DFT results

A neutral Sc-on-Mn antisite in ScMnRh6 (Pmmm) (32-atom cell, from the pure elements) was studied in PBEsol, where its E_form equals -2.04 eV.
Within HISS, Nb substituting for Np in NpAl3 (Pm-3m) (1 in 8) (remark: not the ground state) is found to have a DOS within ~0.4 eV of EF of 0.516 states/eV per atom, a spin polarization around the Fermi energy of 26.16 %, a M_tot per cell of 23.89 Bohr magnetons and a maximum site-projected spin moment of 3.563 Bohr magnetons.
A slab cut parallel to the (010) plane of Zn₂ZrSc (approx. thickness: 14 Å, orientation: {110} (parent cubic basis)) was studied in SOGGA, where its DOS within ~0.2 eV of EF equals 0.906 states/eV per atom.
Within PBEsol, a neutral Ge-on-P antisite in BaGeP2 (I-42d) (32-atom cell, from the pure elements) is found to have an E_form of 1.11 eV.
CaCu4Zn2 (I4/mmm) was studied in PET-OMat-S (machine-learned potential), where its Voigt–Reuss–Hill shear modulus equals 30.07 GPa, its polycrystalline Young's modulus (Hill) equals 80.66 GPa, its c11 equals 125.1 GPa, its c12 equals 78.86 GPa, its c13 equals 48.57 GPa and its c33 equals 159.0 GPa.
Within LDA, TaHfSe (P4/nmm, no. 129) is found to have a DOS within ~0.2 eV of EF of 0.621 states/eV per atom.
Pd substituting for Cu (site 1 of 2) in YbCu2 (P63/mmc) (1 in 24) was studied in SG4 (remark: doubtful), where its DOS within ~0.4 eV of EF equals 0.470 states/eV per atom.
The neutral gallium vacancy (VGa) in GaSc₃O (P6₃/mmc, no. 194) (30 atoms per supercell) was studied in r2SCAN, where its DOS within ~0.4 eV of EF equals 0.915 states/eV per atom.
BiSn₅Mg₆(001) (Immm, no. 71) (21.7 Å thick layer) was studied in r2SCAN, where its ⟨dNN⟩ equals 3.126 Å, its height difference between the highest and lowest nuclei in the film equals 19.35 Å and its minimum nearest-neighbour distance equals 3.087 Å.
Zr6C3O2 (C2/m) was studied in LDA (remark: doubtful: it includes the strain energy of another functional's geometry), where its ΔEf equals -1.75 eV per atom.
Ga₅AgMg₄(101) (P4/mmm, no. 123) (8.9 Å thick layer) was studied in LDA (remark: doubtful: the cells may differ in a second way, such as a distortion that only some of them made, so their differences needn't come from the stated change), where its electron work function equals 4.09 eV.
The neutral iridium vacancy (VIr) (next to 3 Bi and 6 Y) in BiIrY (P31m, no. 157) (supercell size: 27 atoms, reference: pure elements) was studied in r²SCAN+D3(BJ), where its E_form equals 0.48 eV.